{"formula": "TaTiW2", "sg": "P4/mmm", "case": "1 + 1 superlattice", "xc": "r²SCAN", "ΔEf [eV atom⁻¹]": 0.01}
{"formula": "ε-TiO", "xc": "SevenNet-l3i5 (machine-learned potential)", "ΔEf [eV atom⁻¹]": -2.53, "lab value": "TiO (phase not stated): formation enthalpy = -519.7 kJ/mol (298 K)"}
{"formula": "GdNiGe", "sg": "No. 194", "xc": "PBEsol", "magnetic moment [Bohr magnetons per atom]": 2.36}
{"formula": "CoSn₂", "sg": "No. 140", "xc": "HSE06", "ΔEf [eV atom⁻¹]": 0.17}
{"formula": "ZrSeHBr", "sg": "No. 160", "xc": "r2SCAN+D3(BJ)", "atomic volume [Å3/atom]": 19.0}
{"formula": "LaCoPt", "sg": "No. 74", "xc": "PBEsol", "theoretical bandgap [eV]": 0.00}
{"formula": "Sc4AuCuAgCd", "sg": "R3m", "case": "1 + 1 superlattice", "xc": "optPBE-vdW", "atomic volume [Å3/atom]": 19.9}
{"formula": "HfScNb₂", "sg": "No. 35", "xc": "optB86b-vdW", "theoretical bandgap [eV]": 0.00}
{"formula": "Sc4Au2ZnAl", "sg": "R-3m", "xc": "HISS", "atomic volume [Å3/atom]": 19.3}
{"formula": "TaPd₂Ni", "sg": "No. 139", "xc": "r²SCAN", "atomic volume [Å3/atom]": 14.2}
{"formula": "ordered Ta₁.₅Nb₁.₅Pt", "sg": "No. 155", "case": "1 + 1 superlattice", "xc": "LDA", "density of electronic states g(E) within roughly 0.4 eV on either side of the Fermi level [states/eV per atom]": 1.039}
{"formula": "YPtNiIn", "sg": "No. 186", "xc": "TPSS", "remark": "doubtful: it includes the strain energy of another functional's geometry", "ΔEf [eV atom⁻¹]": -0.67}
{"formula": "Ir2Co2SiGe", "sg": "P4/nmm", "case": "2 + 2 superlattice", "xc": "r²SCAN", "remark": "doubtful: the cells may be in different spin or electronic states, so their differences needn't come from the stated change", "magnetic moment [Bohr magnetons per atom]": 0.59}
{"formula": "HgGeS", "sg": "No. 59", "xc": "PBEsol", "theoretical bandgap [eV]": 0.00}
{"formula": "Nd₂InTl", "sg": "No. 123", "xc": "r²SCAN", "atomic volume [Å3/atom]": 30.1}
{"formula": "Y2GaSn2", "sg": "Immm", "xc": "HISS", "density of electronic states g(E) within roughly 0.4 eV on either side of the Fermi level [states/eV per atom]": 0.394}